DFT results

Calculations on Ba₂Mg₃Hf₂Co₂ (P2/m, monoclinic) with DFT (PBEsol) (remark: doubtful: it includes the strain energy of another functional's geometry) yield an E_form of 0.15 eV/atom.

Calculations on the (001) surface plane of CoAl₄ (I4/m, tetragonal) (d_slab = 3.8 Å) with DFT (PBEsol) (remark: doubtful) yield an average DOS within approximately ±0.2 eV of the Fermi level of 0.655 states/eV per atom.

With r2SCAN meta-GGA, we obtain for the (112̄0) surface plane of CdMnTe₂ (P3m1, trigonal) (d_slab = 9.0 Å) (remark: not the ground state) a magnetic moment per atom of 1.25 μB/atom.

With DFT-LDA, we obtain for a neutral Sn-on-Se antisite in TiSnS3Se (P3m1) (24-atom cell) (remark: doubtful) a M_tot per cell of 0.280 μ_B and a maximum local spin moment of 0.077 μ_B.

With RPBE, we obtain for Sn2TiSiO8 (Immm) (remark: doubtful: it includes the strain energy of another functional's geometry) a ΔE_mix vs. Cmmm SnSiO₄ and Cmmm SnTiO₄ of 14.50 meV atom⁻¹.

Calculations on the (110) surface plane of Co₂PdNi₂ (I4mm, tetragonal) (d_slab = 7.1 Å) with r2SCAN meta-GGA yield a work function of 4.73 eV.

With DFT-LDA, we obtain for ScTaS₆ (Pm, monoclinic) a softest optical mode frequency at q = 0 (negative if unstable) of 72.69 cm-1.

Calculations on ordered In₀.₅Al₀.₅P₀.₅Sb₀.₅ (Pmm2, orthorhombic) with DFT-LDA yield a calculated bandgap energy of 0.00 eV.